First-principles data

[r2SCAN] orthorhombic calcium nitride CaN6 (Fddd, #70), biaxially strained by -3.6% in the (100) plane: total energy per atom referenced to zero strain = 10.84 meV per atom, mean in-plane normal stress in the tension-positive convention = -3.334 GPa
[HSE12s] rhombohedral V-Ru-Ir compound V2Ru3Ir3 (R-3m, #166), [0001]–[11-20] shear strain: +5.4%: total energy per atom referenced to zero strain = 20.54 meV per atom, shear stress component = 9.432 GPa
[MACE-MPA-0 (machine-learned potential)] monoclinic ScYSe2O6F2 (Pm, #6), +1.6% equibiaxial strain in (010), other strain components zero: total energy per atom referenced to zero strain = 3.990 meV per atom, mean in-plane normal stress in the tension-positive convention = 2.357 GPa
[CHGNet 0.3.0 (machine-learned potential)] orthorhombic tantalum titanium manganese boride TaTiMn4B2 (Amm2, #38), +1.6% uniaxial deformation along [100] (remark: doubtful: it relaxed to a cell whose proportions differ from the given one's by over 8%): total energy per atom referenced to zero strain = 1.247 meV per atom, uniaxial stress (tension positive) = 2.454 GPa
[HSE06+D3(BJ)] laitakarite (Bi4Se3), +1.2% uniaxial deformation along [11-20]: total energy per atom referenced to zero strain = 0.764 meV per atom, uniaxial stress (tension positive) = 0.705 GPa
[SevenNet-l3i5 (machine-learned potential)] tetragonal Cu2Ga2Sr3O5Se2 (I4/mmm, #139), +0.5% uniaxial deformation along [100]: total energy per atom referenced to zero strain = 0.092 meV per atom, uniaxial stress (tension positive) = 0.381 GPa
[PET-MAD-S 1.6 (machine-learned potential)] CdSiN2 (I-42d), +2.4% biaxial strain in the (001) plane: total energy per atom referenced to zero strain = 9.168 meV per atom, mean in-plane normal stress in the tension-positive convention = 5.039 GPa
[PBEsol] orthorhombic yttrium gallium aluminum silicide Y2GaAl4Si (Amm2, #38), +1.5% equibiaxial strain in (001), other strain components zero (remark: doubtful): total energy per atom referenced to zero strain = 4.310 meV per atom
[PBEsol] tetragonal Pt-Ag-Au compound Pt6AgAu (P4/mmm, #123), biaxially strained by +1.5% in the (001) plane (remark: doubtful): total energy per atom referenced to zero strain = 4.064 meV per atom
[r2SCAN] monoclinic W-Mo compound W5Mo7 (P2/m, #10), biaxially strained by +1% in the (001) plane: total energy per atom referenced to zero strain = 4.514 meV per atom, mean in-plane normal stress in the tension-positive convention = 4.934 GPa
[PET-MAD-S 1.6 (machine-learned potential)] tetragonal Y-Zn-Sn compound YZnSn2 (P4/nmm, #129), +2.4% uniaxial deformation along [100]: total energy per atom referenced to zero strain = 3.319 meV per atom, uniaxial stress (tension positive) = 1.967 GPa
[MACE-MPA-0 (machine-learned potential)] orthorhombic lanthanum copper nitride La2CuN3 (Immm, #71), +2.4% equibiaxial strain in (100), other strain components zero: total energy per atom referenced to zero strain = 17.61 meV per atom, mean in-plane normal stress in the tension-positive convention = 7.406 GPa
[r2SCAN] Ag2PdO2 (Immm), +1% biaxial strain in the (010) plane: total energy per atom referenced to zero strain = 1.015 meV per atom, mean in-plane normal stress in the tension-positive convention = 1.378 GPa
[MACE-MPA-0 (machine-learned potential)] tetragonal V-Cr-Mn compound VCr2Mn3 (P4/mmm, #123), [001]–[110] shear strain: +1.12%: total energy per atom referenced to zero strain = 0.379 meV per atom, shear stress component = 0.918 GPa
[PBEsol] tetragonal V-Ta compound V3Ta5 (P4/mmm, #123), biaxially strained by +1% in the (001) plane (remark: doubtful): total energy per atom referenced to zero strain = 2.748 meV per atom
[PBEsol] trigonal Al2Ga4PSb5 (P3m1, #156), +1.5% uniaxial deformation along [1-100]: total energy per atom referenced to zero strain = 1.363 meV per atom, uniaxial stress (tension positive) = 1.212 GPa